Simulation summary

Within r2SCAN ΔSCF, a Ga atom (with a share of the trapped electrons; neighbours O at 1.86, 1.87 and 1.95 Å; nearest metal Zn at 2.64 Å; 1.52 Å from the defect) at an O vacancy (charge 0; the missing O was bonded to 1 In, 2 Ga and 1 Zn; nearest metals Ga at 1.5 Å, Zn at 1.7 Å, Ga at 2.4 Å, In at 2.5 Å and In at 3.5 Å) in InGaZnO4 (amorphous, quench rate = 270 K/ps) (remark: not checked against measurements; a learned potential made the glass) is found to have a Ga 2p binding energy relative to the average for gallium in the defect-free film of -0.70 eV.

A complex of C replacing O and F replacing O in beta-gallium sesquioxide (charge -1, on the O site with 4 Ga at 1.87 to 2.07 Å and the O site with 3 Ga at 1.84 to 1.94 Å, atom: Ga with 1 C at 1.93 Å, 4 O at 1.96 to 2.08 Å and 1 F at 2.36 Å, 1.9 Å from the defect) was studied in r2SCAN ΔSCF (remark: such values missed their lab check, which had only other elements), where its Ga 2p core-level shift relative to the same site in the perfect crystal equals -0.95 eV, its Ga 2p core-level shift with respect to the site-averaged pristine bulk value equals -1.00 eV, its initial-state component of the gallium 2p XPS chemical shift, referenced to the same crystallographic site in the defect-free host equals -0.67 eV and its final-state term of the Ga 2p CLS (referenced to the equivalent site in the defect-free bulk) equals -0.28 eV.

A random atom in Ga-Zn-O in the amorphous phase (Ga:Zn at. ratio 5:1) (defect-free) was studied in HSE06 ΔSCF on r2SCAN geometries (remark: not checked against measurements; a learned potential made the glass), where its average Ga 2p binding energy shift of 4 sites with respect to the Ga average in the defect-free film equals -0.06 eV, its lowest Ga 2p core-level shift among 4 sites, relative to the mean Ga 2p binding energy of the defect-free film equals -0.42 eV, its highest of 4 site-resolved gallium 2p binding-energy shifts, with the gallium mean in the defect-free film taken as zero equals 0.23 eV, its 1σ spread of the Ga 2p core-level binding-energy shift over 4 sites equals 0.27 eV, its average O 1s binding energy shift of 16 sites with respect to the O average in the defect-free film equals 0.05 eV and its lowest O 1s core-level shift among 16 sites, relative to the mean O 1s binding energy of the defect-free film equals -1.02 eV.

A gallium–nitrogen divacancy in gallium mononitride (charge -2, atom: Ga with 3 N at 1.96 to 1.99 Å, 1.8 Å from the defect) was studied in r2SCAN ΔSCF (remark: such values missed their lab check, which had only other elements), where its Ga 2p core-level shift relative to the perfect crystal equals -0.50 eV, its initial-state contribution to the Ga 2p core-level shift relative to the perfect crystal equals -0.14 eV and its ΔEB(Ga 2p) due to final-state effects (vs. the pristine host) equals -0.36 eV.